With DFT-HSE06, we obtain for N at the O position adjacent to an interstitial Li atom in monoclinic hafnium oxide (P2_1/c) (remark: N_O–Li_i(+5) may not be converged) an association energy for N_O (q = +4) + Li_i (q = +1) -> (N_O-Li_i) (q = +5) (positive if bound) of -0.37 eV.